First-principles data

Pb<sub>3</sub>MgS<sub>2</sub>Se<sub>2</sub> (R-3m) was studied in HISS+SOC, where its calculated E<sub>g</sub> equals 0.38 eV.
cubic perovskite SrNbO<sub>3</sub> was studied in HSE06, where its calculated E<sub>g</sub> equals 0.00 eV.